compound, symmetry, system, theory, remark, result
BPSG with an atomic ratio B:P:Si = 3:2:14 (modeled as Si28B6P4O75), -, "one NO molecule, at one cell's bottleneck, in a ring of 7 Si, 1 B, 3 P and 11 O atoms, centred 2.27 Å from the nearest atom of the undisturbed glass, closest contact O to O 2.57 Å", rev-vdW-DF2 on r2SCAN+rVV10 geometries, not checked against measurements; the glass is a bond-switching model; the search can miss sites where the gas takes an electron or reacts, "bottleneck energy of the easiest permeation path through the glass, relative to the permeant in vacuum 0.39 eV; migration energy Em (deepest site to the peak of the lowest-barrier path across the glass) 0.69 eV"
clean W(110) surface, -, "O atom (in CO; bonded to C, and to W of the surface) of reacted CO2 (split into CO (on W) and O (on W)), adsorbed at an areal density of 0.88/nm²", RPBE ΔSCF on r2SCAN+rVV10 geometries, not checked against measurements; other products may be lower, O 1s core-electron binding energy shift (ΔCEBE) relative to O bound to C in an isolated CO2 molecule once the adsorbate-free substrate's work function is added -5.50 eV
gaseous HSO2, -, name: hydridodioxosulfur, ωB97X-D3(BJ), -, harmonic frequency 1 of 6 (lowest to highest) 476 1/cm; harmonic frequency 2 of 6 (lowest to highest) 840 1/cm; harmonic frequency 3 of 6 (lowest to highest) 1020 1/cm; harmonic frequency 4 of 6 (lowest to highest) 1136 1/cm; harmonic frequency 5 of 6 (lowest to highest) 1351 1/cm; harmonic frequency 6 of 6 (lowest to highest) 2400 1/cm
aqueous [IrCl2(H2O)4]⁺, -, "octahedral, singlet", B3LYP-D4/C-PCM with no outer waters, -, d(O–H) of the most positively charged hydrogen 0.975 Å; zero-point vibrational energy 280.0 kJ/mol; CN of Ir 6
N on O's site in amorphous InGaZnO4 of low density (5.24 g/cm³), -, "at an O site originally bonded to Ga at 1.82 Å, Ga at 1.89 Å, Zn at 2.03 Å, Fermi level at the conduction band minimum, against ½N2 and ½O2", HISS, "a learned potential made the glass; not checked against measurements, and a related check on crystals missed; one site in one model", E_f (q = +1) 6.92 eV; E_f (q = -1) 3.89 eV
"ZrO2:(In,Nb) in the polar Pca2₁ phase, on 3.12% and 3.12% of cation sites respectively", -, "cell and ions relaxed to zero stress, single Zr30InNbO64 SQS cell", HSE06, not checked against measurements, average high-frequency dielectric constant ε∞ 4.71
amorphous SiO2 with 4.1 Si-CH3 per nm², -, "(cyclopentadienyl)tris(dimethylamido)hafnium adsorbed, 1.45 nm² cell, gas at 10 Pa", transition-state theory on HSE06-D3(BJ)//r2SCAN+rVV10, not checked against measurements; one patch of a glass that a learned potential made; the slab may have a lower form, "log10 of the equilibrium fractional coverage of the molecular (non-dissociated) precursor state at 250 °C, ignoring its reactions -7.1"
"Si(111), with one H on each top Si atom", -, "etch step (*Si)Si(OH)3 + H2O(g) → *SiH + Si(OH)4(g) (H2O breaking the last Si-Si back bond), 1.15 nm² cell", transition-state theory on ωB97M-V//r2SCAN+rVV10, r2SCAN+rVV10 missed its lab check on barriers; the reference surface relaxed to a lower form, "log10 of the rate per vacant site in s⁻¹ for barrier crossing from the gas phase, 1 Torr and 25 °C -15.3; log10 of the rate per vacant site in s⁻¹ for barrier crossing from the gas phase, 1 Torr and 250 °C -8.0; log10 of the rate per vacant site in s⁻¹ for barrier crossing from the gas phase, 1 Torr and 600 °C -4.0; log10 of the rate constant (s⁻¹) from the adsorbed state at 25 °C -11.5; log10 of the rate constant (s⁻¹) from the adsorbed state at 250 °C -1.3; log10 of the rate constant (s⁻¹) from the adsorbed state at 600 °C 4.1"
the aqueous cleavage of the Si-N bond of Si(NHSiH3)2F-NHSiH3 (a cluster model of silicon nitride) by F⁻ with NH4⁺, -, "3 further explicit waters, etchant at 1 mol/L, its parts already together, associative path", LC-ωPBE-D3(BJ)/SMD//B3LYP-D4, this method missed its lab check; ωB97M-V's Si-N barriers are far below those from measured etch rates, "overall free-energy barrier ΔG‡ (25 °C, largest climb from the reactants or any earlier minimum) 49.6 kJ/mol; per-bond log10 TST rate (rate in s⁻¹) for 1 M preassociated etchant at T = 25 °C 4.1"
surface decomposition of CH3C(CH2)OH* to CH3C(CH)OH* + H* on the Al termination of RuAl(100), -, -, rev-vdW-DF2, this method missed its lab check, activation energy (Ea) relative to the adsorbed reactant state 1.57 eV; energy of the activated complex relative to the reactant in the gas phase 0.22 eV
Al(CH3)F on Al/Ni-terminated NiAl(110), -, -, rev-vdW-DF2, this method missed its lab check, "formation energy relative to Al(s), CH4(g), HF(g) and H2(g) -2.09 eV"
IrAl, No. 221, "free-standing [110] nanowire (d = 0.49 nm), longitudinal transport at 300 K, one 6-atom Al3Ir3 unit per period", r2SCAN, "not checked against measurements; magnetic here, unlike the bulk, perhaps spuriously; functionals differ widely on its moments; its moments gain little, and may vanish with more k-points; very sensitive to the Fermi level", ballistic conductance 1.13 G₀; Sharvin conductance per unit area 0.459 ×10¹⁵ S/m²; bulk-normalized ballistic conductance per area 1.50; conductivity relative to bulk at the same constant relaxation time 0.755; relative contribution of the majority spin channel to the total ballistic conductance 75 %
"amorphous multicomponent oxide with In, Ga and Zn cations in a mole ratio of 2:2:1", -, "Ga atom (bonded to 5 O at 1.84 to 2.13 Å), quenched, defect-free, sample ID 5", r2SCAN, such values missed their lab check; a learned potential made the glass, ⁷¹Ga QCC (C_Q) 8.1 MHz; electric field gradient asymmetry parameter 0.62
Σ29 (520)[001] symmetric tilt grain boundary in fluorite CoSi2, -, -, RPBE, not checked against measurements; may include another fault beside the boundary; a lower structure may exist, GB energy 1.063 J m-2
the gas-phase dissociation InMe2(CF3) → InMe2 + CF3, -, -, r2SCAN-D4//ωB97X-D3(BJ), not checked against measurements, 0 K bond dissociation energy 2.54 eV
ZrNiGa, No. 189, geometry optimized at the r²SCAN level, PBEsol + Boltzmann transport with a constant relaxation time, the same calculation in r2SCAN missed its lab check on Hall coefficients for a constant mean free path; so anisotropic that a polycrystal's value can lie far from the mean, "normal Hall coefficient at 295 K (low field along a, negative for n-type conduction) -2.53 ×10⁻¹⁰ m³/C; low-field ordinary Hall coefficient RH at 295 K for B ∥ c 28.8 ×10⁻¹⁰ m³/C; direction-averaged initial slope dρ_H/dB of the ordinary Hall resistivity at 295 K (negative if electron-like) 7.93 ×10⁻¹⁰ m³/C"
reaction ring-C6* → chain-C6* on Al/Sc-terminated Al3Sc(111), -, "chain-C6: a chain of bare carbon atoms, ring-C6: a ring of bare carbon atoms", rev-vdW-DF2, this method missed its lab check, activation energy (Ea) relative to the adsorbed reactant state 1.44 eV
Y2Al, No. 62, "relaxed using the r2SCAN functional, b the shortest axis and c the longest", HSE06 + Boltzmann transport with a constant relaxation time, the same calculation in r2SCAN missed its lab check on Hall coefficients for a constant mean free path, "normal Hall coefficient at 295 K (low field along a, negative for n-type conduction) 0.272 ×10⁻¹⁰ m³/C; weak-field ordinary Hall coefficient at 295 K with the magnetic field along the b axis 2.60 ×10⁻¹⁰ m³/C; low-field ordinary Hall coefficient RH at 295 K for B ∥ c -7.02 ×10⁻¹⁰ m³/C; direction-averaged initial slope dρ_H/dB of the ordinary Hall resistivity at 295 K (negative if electron-like) -1.38 ×10⁻¹⁰ m³/C"
"fluorinated α-Al2O3(0001), with 5.1 terminal F and 5.1 bridging F per nm²", -, "etch step *AlF2 + HF(g) → *AlF2-F + H (on 1 O) (HF splitting its H-F bond), 1.37 nm² surface cell", rev-vdW-DF2//r2SCAN+rVV10, not checked against measurements; other bonds change too; the product isn't quite the equation's, E(product) − E(separated reactants) -0.37 eV
amorphous Si3N4 surface with 4.3 NH2 and 4.3 NH groups per nm² after MoCl5 reacts with N-H* to form N-MoCl4* and release HCl, -, "H2 adsorbed, surface cell area 1.16 nm², p = 10 Pa", transition-state theory on HSE06-D3(BJ)//r2SCAN+rVV10, not checked against measurements; one patch of a glass that a learned potential made; the precursor's own reaction is doubtful; the slab has a lower form, "log10 of the equilibrium fractional coverage of the molecular (non-dissociated) precursor state at 250 °C, ignoring its reactions -7.3"
gas-phase reaction Al(C2H5)2(acac) → AlH(C2H5)(acac) + C2H4, -, acac: acetylacetonate, ωB97M(2)//PBE0-D3(BJ), not checked against measurements, "heat of reaction, ΔH, at 298 K 122.2 kJ/mol"
"grain-boundary S in fcc Cu (Σ13 symmetric tilt, plane (510), axis [001])", -, "substitutional at Cu site, 3.07 solute atoms/nm²", PBEsol + Landauer transport, the same calculation in r2SCAN missed its lab check on pure metals' clean boundaries; may not be converged, RA_doped − RA_clean 0.314 fΩ m²; area-normalized resistance 0.425 fΩ m²; R̄ 32.5 %; ballistic Landauer conductance per unit area 0.7641 ×10¹⁵ S/m²
gas-phase dissociative electron attachment e⁻ + Zr(OMe)3 → Zr(OMe)2⁻ + OCH3, -, -, B2GP-PLYP-D3(BJ)//ωB97X-D3(BJ), not checked against measurements, thermodynamic threshold (T = 0 K) 4.62 eV
D011 Al3Ni, -, -, r2SCAN + Boltzmann transport, this method missed its lab check, "ρa(373 K), phonon-limited 18.8 micro-ohm cm; phonon-limited electrical resistivity along b at 373 K 15.8 micro-ohm cm; electrical resistivity due to phonon scattering at 373 K, current along c 19.2 micro-ohm cm; phonon-limited electrical resistivity at 373 K, averaged over directions 17.8 micro-ohm cm"